DFT results

Formula; System; Functional; Remark; Result
α-cristobalite SiO2(101) with 4.9 single silanols per nm²; "etch step (*NH)(*O)2SiF + HF(g) + NH3(g) → (*O)2SiF2···*NH2 + NH3(g) (HF adding across the Si-N back bond, with NH3 as the proton's relay; NH in place of one of the site's O neighbours), 1.63 nm² cell"; r2SCAN+rVV10; -; "length of the new Si-F bond in the product 1.61 Å; length of the new N-H bond in the product 1.02 Å"
amorphous Si₃N₄ functionalized with NH₂ (4.3/nm²) and NH (4.3/nm²); etch step (*N)3Si(NH2) + HF(g) → (*N)2SiF(NH2) + *NH (HF breaking the Si-N back bond), surface Si with pre-reaction bonds to N of 1.72, 1.75, 1.77 and 1.77 Å, of which the 1.77 Å one breaks, lateral cell area 1.16 nm²; r2SCAN+rVV10; "its edge-sharing tetrahedra may be unusually reactive; one patch of a glass that a learned potential made; one site of one small amorphous model; the surface is metastable, as it has a lower form"; "length of the new Si-F bond in the product 1.60 Å; length of the new N-H bond in the product 1.02 Å"
Si(100)-(2×1):H with one H on each dimer atom; "etch step (*Si)2SiF2 + HF(g) + H2O(g) → (*Si)SiF3 + *SiH + H2O(g) (HF breaking the Si-Si back bond, with H2O as the proton's relay; once the site has reacted with 1 HF), surface unit cell of 1.18 nm²"; r2SCAN+rVV10; -; "length of the new Si-F bond in the product 1.59 Å; length of the new Si-H bond in the product 1.49 Å"
Si₀.₅Ge₀.₅(100)-(2×1) slab with every dimer atom bonded to a single H; "etch step (*Ge)2SiF2 + HF(g) → (*Ge)SiF3 + *GeH (HF breaking the Si-Ge back bond; once the site has reacted with 1 HF), starting geometry around one Si atom: Si-F bonds of 1.60 and 1.60 Å, Si-Ge bonds of 2.37 and 2.37 Å, in a cell of 1.22 nm²"; r2SCAN+rVV10; one random arrangement of the alloy; "length of the new Si-F bond in the product 1.58 Å; length of the new Ge-H bond in the product 1.54 Å"